When tetragonal Nb$_2$VPt [P4$_2$/mmc] (nonmagnetic calculation) is calculated with r²SCAN (remark: doubtful: it includes the strain energy of another functional's geometry), the ΔE with respect to the FM-initialized state is 59.12 meV per V atom.

When tetragonal Ca$_2$VO$_4$ [I$\bar{4}$2d] (nonmagnetic calculation) is calculated with MS2 (remark: doubtful: it includes the strain energy of another functional's geometry), the ΔE with respect to the FM-initialized state is 528.1 meV per V atom.

We ran r²SCAN on Zr2VAl3 [R-3m] (spins alternating (0001) planes) (remark: doubtful: it includes the strain energy of another functional's geometry) and found that its ΔE with respect to the FM-initialized state is -341.2 meV per V atom.

We ran r²SCAN on orthorhombic ZnVAlO$_4$ [Imma] (ferromagnetic (110) planes stacked antiferromagnetically) (remark: doubtful) and found that its ΔE with respect to the FM-initialized state is 191.3 meV per V atom.